Calculated properties

At the r2SCAN+rVV10 level, HfS2(P-3m1):Ta_Hf 11.1%, 1.7×10²¹ cm⁻³ (3D bulk layered phase, charge-neutral ordered dopants, undoped r2SCAN+rVV10 cell, -3m dopant site) (remark: not checked against measurements) shows a mean nearest-neighbor distance of Ta of 2.489 Å, a displacement of Ta from the lattice site of 0.00 Å, a magnetic moment per dopant of 0.84 μB and a mean nearest-neighbor distance of the replaced atom in the undoped host of 2.539 Å.
According to r²SCAN, MgZnO2 (Pmc2₁) with 6.25% Ta substitution for Mg (1.3×10²¹ cm⁻³) (ordered alloy, periodic array of neutral dopants, at the undoped r2SCAN lattice, site symmetry 1) (remark: not checked against measurements; another form is close in energy, and other methods may prefer it) has a mean nearest-neighbor distance of Ta of 1.942 Å, a shortest nearest-neighbor distance of Ta of 1.879 Å, a longest nearest-neighbor distance of Ta of 2.010 Å, a displacement of Ta from the lattice site of 0.19 Å, a mean nearest-neighbor distance of the replaced atom in the undoped host of 1.964 Å and a mean linear lattice strain if the cell were freed of 0.544 %.